DFT results

DFT-PBEsol predicts that tin impurity at the (112̄1)[11̄00] symmetric tilt boundary in hexagonal close-packed ruthenium (areal solute density 1/0.84 nm⁻²) (remark: the same calculation in r2SCAN missed its lab check) has a lowest segregation energy, referenced to a substitutional site in bulk Ru (negative values favour segregation) of -0.55 eV.